First-principles data

## SrCaIrPtSn₄ (Amm2, no. 38)
r2SCAN meta-GGA results
transverse wave speed c_T in a polycrystalline solid: 1.977 km/s
Debye temperature Θ_D from the average sound velocity: 228.7 K

## ordered Cd₀.₅Hg₀.₅S₀.₂₅Se₀.₇₅ (Amm2, no. 38)
GGA-PBEsol results
transverse wave speed c_T in a polycrystalline solid: 1.486 km/s
Debye temperature Θ_D from the average sound velocity: 165.1 K